First-principles data

Task: estimate the HSE06 result for the (100) surface of In$_8$Sn$_3$ (space group C2/m, No. 12) (5.1 Å slab) (remark: doubtful: it includes the strain energy of another functional's geometry).
Answer: surface energy γ 0.4 J/m2